Task: estimate the PBEsol on HSE06 geometries result for a Cl–H defect pair (Cl_{C}–H_{i}) in 4H-carborundum (4H polytype, charge +1, spin 1/2, on the quasi-cubic site of C, about C1 symmetry, nucleus: C with 4 Si at 1.86 to 1.89 Å, 4.36 Å from the atom with the most spin).
Answer: ¹³C Fermi contact term a 48.7 MHz, axial component b of the carbon-13 hyperfine tensor (A∥ = a + 2b) 0.81 MHz and spin density integrated over the atom's Voronoi cell 0.016 electrons